Q: What does r2SCAN+rVV10 give for F-43m CuI(110) on F-43m ZnTe(110)?
A: The ideal work of separation (W_sep) is 0.691 J/m^2, the shortest nearest-neighbour distance across the interface is 2.52 Å and the interface dipole is 0.00850 eV.

Task: estimate the r2SCAN+rVV10 result for Fm-3m Na2Te(110) on P42/nmc ZrO2(100).
Answer: ideal work of separation (W_sep) 1.03 J/m^2, shortest nearest-neighbour distance across the interface 2.39 Å and interface dipole 0.609 eV

Task: estimate the r2SCAN+rVV10 result for Cmce P(010) on F-43m GaN(110).
Answer: ideal work of separation (W_sep) 0.961 J/m^2, shortest nearest-neighbour distance across the interface 1.81 Å and interface dipole 1.32 eV

Task: estimate the r2SCAN+rVV10 result for Cmcm ZrSi2(001) on R-3c LaAlO3(10-14) (remark: this method failed a lab check: work of separation).
Answer: ideal work of separation (W_sep) 1.23 J/m^2

Q: What does r2SCAN+rVV10 give for Pm-3m LaPb3(110) deposited on P6_3mc aluminum nitride (11-20) (remark: this method failed a lab check: work of separation)?
A: The ideal work of separation (W_sep) is 0.952 J/m^2.

Task: estimate the r2SCAN+rVV10 result for Pnma lanthanum gallate (001) deposited on F-43m zinc sulfide (110).
Answer: ideal work of separation (W_sep) 1.20 J/m^2, shortest nearest-neighbour distance across the interface 2.01 Å and interface dipole -0.951 eV

Task: estimate the r2SCAN+rVV10 result for R-3m PdCoO2(01-12) deposited on F-43m ErNiSb(110) (remark: this method failed a lab check: work of separation).
Answer: ideal work of separation (W_sep) 2.82 J/m^2

Task: estimate the r2SCAN+rVV10 result for I4_1/amd tin(100) deposited on Pm-3m PdCu3(110), coincidence cell 2.
Answer: ideal work of separation (W_sep) 2.58 J/m^2, shortest nearest-neighbour distance across the interface 2.56 Å and ΔΦ (Sn relative to PdCu3) -0.316 eV

Task: estimate the r2SCAN+rVV10 result for P-3m1 Ag2F(10-10) on Fm-3m GeTe(100) (remark: this method failed a lab check: work of separation).
Answer: ideal work of separation (W_sep) 0.959 J/m^2

Q: What does r2SCAN+rVV10 give for Cmc21 BaZnF4(010) on I-42d ZnSnAs2(110)?
A: The ideal work of separation (W_sep) is 0.576 J/m^2, the shortest nearest-neighbour distance across the interface is 2.27 Å and the interface dipole is -1.06 eV.

Q: What does r2SCAN+rVV10 give for R-3m Sr3P2O8(01-15) deposited on I-42m copper cadmium tin sulfide (103)?
A: The ideal work of separation (W_sep) is 0.854 J/m^2, the shortest nearest-neighbour distance across the interface is 2.08 Å and the interface dipole is -1.03 eV.

Q: What does r2SCAN+rVV10 give for P63/mmc BN(0001) on I-42d CuGaSe2(101), fit 2?
A: The ideal work of separation (W_sep) is 0.234 J/m^2, the shortest nearest-neighbour distance across the interface is 3.12 Å and the interface dipole is -0.210 eV.